Calculated properties

* Ge (Fd-3m) with P on 1.85% of the Ge sites (8.1×10²⁰ cm⁻³), periodic array of neutral dopants, at the undoped r2SCAN lattice, no spin-orbit coupling, conduction band edge taken at L: LAK on r²SCAN geometries (remark: the same calculation in HSE06 missed its lab check; the sampled k-points may miss some valleys) increase in the absorption threshold energy on adding the same number of electrons to the undoped host in jellium 0.386 eV, electron effective mass from the plasma frequency (undoped host in jellium, same n) 0.188 m_0, intraband plasma frequency of the pure host at equal electron doping with a homogeneous neutralizing background 2.44 eV
* InAs (F-43m) with Si replacing 3.12% of the In atoms (5.6×10²⁰ cm⁻³), periodically arranged neutral impurities, cell dimensions from r2SCAN+rVV10 for the undoped crystal, no spin-orbit interaction: HSE06 on r²SCAN geometries (remark: this method missed its lab check) optical band gap widening of the undoped host with the same number of electrons in the rigid-band model 1.467 eV, electron effective mass from the plasma frequency (undoped host, rigid bands, same n) 0.230 m_0, bare plasma frequency ωp of the pristine host under rigid-band n-type doping to the same carrier density 1.83 eV
* F-substituted ZnO (P63mc, O-site dopant fraction 2.78%, dopant concentration 1.2×10²¹ cm⁻³), periodic neutral impurities, r2SCAN lattice of the undoped host, spin-orbit coupling neglected: LAK on r²SCAN geometries (remark: the same calculation in HSE06 missed its lab check) optical band gap widening of the undoped host with the same number of electrons in the rigid-band model 1.319 eV, electron effective mass from the plasma frequency (undoped host, rigid bands, same n) 0.469 m_0, bare plasma frequency ωp of the pristine host under rigid-band n-type doping to the same carrier density 1.86 eV
* β-Ga2O3 (C2/m) with Nb on 4.17% of the Ga sites (1.6×10²¹ cm⁻³), periodic array of neutral dopants, site beside 6 O, at the undoped r2SCAN lattice, site symmetry m, no spin-orbit coupling: TASK on r²SCAN geometries (remark: the same calculation in HSE06 missed its lab check; dopant states pin the Fermi level, so the carrier count is an estimate) optical band gap widening of the undoped host with the same number of electrons in the rigid-band model 0.359 eV, electron effective mass from the plasma frequency (undoped host, rigid bands, same n) 0.344 m_0, bare plasma frequency ωp of the pristine host under rigid-band n-type doping to the same carrier density 0.837 eV
* chlorine-doped β-Ga2O3 (C2/m) at a doping level of 9.5×10²⁰ cm⁻³ (1.67% of the oxygen sites), periodic array of neutral dopants, site beside 3 Ga (1 of them tetrahedral), at the undoped r2SCAN lattice, no spin-orbit coupling: LAK on r²SCAN geometries (remark: the same calculation in HSE06 missed its lab check) optical band gap widening of the undoped host with the same number of electrons in the rigid-band model 1.027 eV, electron effective mass from the plasma frequency (undoped host, rigid bands, same n) 0.427 m_0, bare plasma frequency ωp of the pristine host under rigid-band n-type doping to the same carrier density 1.75 eV
* crystalline germanium (Fd-3m) with 6.8×10²⁰ cm⁻³ of bismuth impurities occupying 1.56% of the lattice sites, periodic neutral impurities, r2SCAN lattice of the undoped host, spin-orbit coupling neglected, conduction band minimum taken at the L point: TASK on r²SCAN geometries (remark: the same calculation in HSE06 missed its lab check) optical band gap widening of the undoped host with the same number of electrons in the rigid-band model 0.540 eV, electron effective mass from the plasma frequency (undoped host, rigid bands, same n) 0.166 m_0, bare plasma frequency ωp of the pristine host under rigid-band n-type doping to the same carrier density 2.38 eV
* Mg-substituted GaN (P63mc, Ga-site dopant fraction 2.78%, dopant concentration 1.2×10²¹ cm⁻³), periodic neutral impurities, r2SCAN lattice of the undoped host, spin-orbit coupling neglected: r²SCAN (remark: the same calculation in HSE06 missed its lab check) absorption-edge blueshift 0.293 eV, optical effective mass of holes m*_opt 1.62 m_0, intraband plasma frequency 1.02 eV
* InAs (F-43m) with Se on 3.7% of the As sites (6.6×10²⁰ cm⁻³), periodic array of neutral dopants, at the undoped r2SCAN+rVV10 lattice, no spin-orbit coupling: LAK on r²SCAN geometries (remark: the same calculation in HSE06 missed its lab check; the sampled k-points may miss some valleys) increase in the absorption threshold energy on adding the same number of electrons to the undoped host in jellium 1.323 eV, electron effective mass from the plasma frequency (undoped host in jellium, same n) 0.253 m_0, intraband plasma frequency of the pure host at equal electron doping with a homogeneous neutralizing background 1.90 eV
* InAs (F-43m) with S replacing 3.7% of the As atoms (6.6×10²⁰ cm⁻³), periodically arranged neutral impurities, cell dimensions from r2SCAN+rVV10 for the undoped crystal, no spin-orbit interaction: HSE06 on r²SCAN geometries (remark: this method missed its lab check) optical band gap widening of the undoped host with the same number of electrons in the rigid-band model 1.514 eV, electron effective mass from the plasma frequency (undoped host, rigid bands, same n) 0.233 m_0, bare plasma frequency ωp of the pristine host under rigid-band n-type doping to the same carrier density 1.97 eV
* crystalline GaAs (F-43m) containing 6.25 Be_Ga impurities per hundred Ga sites (1.4×10²¹ cm⁻³), periodic neutral impurities, r2SCAN lattice of the undoped host, spin-orbit coupling neglected: LAK on r²SCAN geometries (remark: the same calculation in HSE06 missed its lab check) absorption-edge blueshift 0.666 eV, optical effective mass of holes m*_opt 0.460 m_0, intraband plasma frequency 2.03 eV
* β-Ga2O3 (C2/m) with Hf on 8.33% of the Ga sites (3.2×10²¹ cm⁻³), periodic array of neutral dopants, site beside 6 O, at the undoped r2SCAN lattice, no spin-orbit coupling: HSE06 on r²SCAN geometries (remark: this method missed its lab check) optical band gap widening of the undoped host with the same number of electrons in the rigid-band model 1.958 eV, electron effective mass from the plasma frequency (undoped host, rigid bands, same n) 0.564 m_0, bare plasma frequency ωp of the pristine host under rigid-band n-type doping to the same carrier density 2.78 eV
* InAs (F-43m) with Zn on 3.12% of the In sites (5.6×10²⁰ cm⁻³), periodic array of neutral dopants, at the undoped r2SCAN+rVV10 lattice, no spin-orbit coupling: r²SCAN (remark: the same calculation in HSE06 missed its lab check) absorption-edge blueshift 0.397 eV, optical effective mass of holes m*_opt 0.479 m_0, intraband plasma frequency 1.26 eV
* GaAs (F-43m) with Mg on 1.56% of the Ga sites (3.4×10²⁰ cm⁻³), periodic array of neutral dopants, at the undoped r2SCAN lattice, no spin-orbit coupling: TASK on r²SCAN geometries (remark: the same calculation in HSE06 missed its lab check) absorption-edge blueshift of the pristine host in the rigid-band approximation (RBA) at equivalent hole doping 0.284 eV, plasma effective mass of holes (undoped host, rigid bands, same carrier density) 0.385 m_0, bare plasma energy for the same number of holes in the rigid bands of the undoped host 1.11 eV
* monoclinic β polymorph of Ga2O3 (C2/m) with Ga-site Ta doping (site fraction 8.33%, dopant density 3.2×10²¹/cm³), neutral dopants periodically arranged on sites with 6-fold oxygen coordination, undoped lattice constants from r2SCAN, SOC omitted: r²SCAN (remark: the same calculation in HSE06 missed its lab check; dopant states pin the Fermi level, so the carrier count is an estimate) optical band gap widening of the undoped host with the same number of electrons in the rigid-band model 1.579 eV, electron effective mass from the plasma frequency (undoped host, rigid bands, same n) 0.528 m_0, bare plasma frequency ωp of the pristine host under rigid-band n-type doping to the same carrier density 2.36 eV
* crystalline germanium (Fd-3m) with 3.4×10²⁰ cm⁻³ of gallium impurities occupying 0.781% of the lattice sites, periodic neutral impurities, r2SCAN lattice of the undoped host, spin-orbit coupling neglected, conduction band minimum taken at the L point: r²SCAN (remark: the same calculation in HSE06 missed its lab check) absorption-edge blueshift 0.397 eV, optical effective mass of holes m*_opt 0.268 m_0, intraband plasma frequency 1.33 eV
* hexagonal GaN (P63mc) in which Si substitutes for 2.08% of the Ga (dopant concentration 9.2×10²⁰ cm⁻³), periodic neutral impurities, r2SCAN lattice of the undoped host, spin-orbit coupling neglected: HSE06 on r²SCAN geometries (remark: this method missed its lab check) optical band gap widening of the undoped host with the same number of electrons in the rigid-band model 1.324 eV, electron effective mass from the plasma frequency (undoped host, rigid bands, same n) 0.406 m_0, bare plasma frequency ωp of the pristine host under rigid-band n-type doping to the same carrier density 1.76 eV
* GaAs (F-43m) with Mg replacing 3.12% of the Ga atoms (6.9×10²⁰ cm⁻³), periodic neutral impurities, r2SCAN lattice of the undoped host, spin-orbit coupling neglected: HSE06 on r²SCAN geometries (remark: this method missed its lab check) absorption-edge blueshift 0.424 eV, optical effective mass of holes m*_opt 0.415 m_0, intraband plasma frequency 1.51 eV
* InP (F-43m) with Ge replacing 3.12% of the P atoms (6.1×10²⁰ cm⁻³), periodically arranged neutral impurities, cell dimensions from r2SCAN+rVV10 for the undoped crystal, no spin-orbit interaction: LAK on r²SCAN geometries (remark: the same calculation in HSE06 missed its lab check) absorption-edge blueshift of the pristine host in the rigid-band approximation (RBA) at equivalent hole doping 0.315 eV, plasma effective mass of holes (undoped host, rigid bands, same carrier density) 0.551 m_0, bare plasma energy for the same number of holes in the rigid bands of the undoped host 1.24 eV
* chlorine-doped β-Ga2O3 (C2/m) at a doping level of 6.3×10²⁰ cm⁻³ (1.11% of the oxygen sites), periodic array of neutral dopants, site beside 3 Ga (1 of them tetrahedral), at the undoped r2SCAN lattice, no spin-orbit coupling: TASK on r²SCAN geometries (remark: the same calculation in HSE06 missed its lab check) optical band gap widening of the undoped host with the same number of electrons in the rigid-band model 0.781 eV, electron effective mass from the plasma frequency (undoped host, rigid bands, same n) 0.406 m_0, bare plasma frequency ωp of the pristine host under rigid-band n-type doping to the same carrier density 1.47 eV
* InP (F-43m) with Te replacing 3.7% of the P atoms (7.3×10²⁰ cm⁻³), periodically arranged neutral impurities, cell dimensions from r2SCAN+rVV10 for the undoped crystal, no spin-orbit interaction: TASK on r²SCAN geometries (remark: the same calculation in HSE06 missed its lab check; the sampled k-points may miss some valleys) increase in the absorption threshold energy on adding the same number of electrons to the undoped host in jellium 0.815 eV, electron effective mass from the plasma frequency (undoped host in jellium, same n) 0.287 m_0, intraband plasma frequency of the pure host at equal electron doping with a homogeneous neutralizing background 1.87 eV
* Zr-doped InGaZnO4 (R3m, 11.1% of In sites substituted, 1.4×10²¹ cm⁻³), layered Ga/Zn ordering, periodically repeated neutral impurities, r2SCAN lattice of the pure host crystal, spin-orbit coupling not included: r²SCAN (remark: the same calculation in HSE06 missed its lab check) optical band gap widening of the undoped host with the same number of electrons in the rigid-band model 1.350 eV, electron effective mass from the plasma frequency (undoped host, rigid bands, same n) 0.467 m_0, bare plasma frequency ωp of the pristine host under rigid-band n-type doping to the same carrier density 2.01 eV
* crystalline germanium (Fd-3m) with 3.4×10²⁰ cm⁻³ of indium impurities occupying 0.781% of the lattice sites, periodic neutral impurities, r2SCAN lattice of the undoped host, spin-orbit coupling neglected, conduction band minimum taken at the L point: r²SCAN (remark: the same calculation in HSE06 missed its lab check) absorption-edge blueshift 0.364 eV, optical effective mass of holes m*_opt 0.274 m_0, intraband plasma frequency 1.31 eV
* Tl-doped Ge (Fd-3m, 3.12 at.% substitutional Tl, 1.4×10²¹ cm⁻³), periodic neutral impurities, r2SCAN lattice of the undoped host, spin-orbit coupling neglected, conduction band minimum taken at the L point: TASK on r²SCAN geometries (remark: the same calculation in HSE06 missed its lab check) optical band gap widening (undoped host, same hole concentration, jellium background) 0.988 eV, optical mass m_opt with the acceptors replaced by host atoms and jellium at the same hole count 0.299 m_0, unscreened plasma energy Ep of the host crystal with the same hole density compensated by jellium instead of dopant ions 2.51 eV
* Lu-substituted ZnO (P63mc, Zn-site dopant fraction 6.25%, dopant concentration 2.6×10²¹ cm⁻³), periodic neutral impurities, r2SCAN lattice of the undoped host, spin-orbit coupling neglected: TASK on r²SCAN geometries (remark: the same calculation in HSE06 missed its lab check) optical band gap widening of the undoped host with the same number of electrons in the rigid-band model 1.948 eV, electron effective mass from the plasma frequency (undoped host, rigid bands, same n) 0.559 m_0, bare plasma frequency ωp of the pristine host under rigid-band n-type doping to the same carrier density 2.55 eV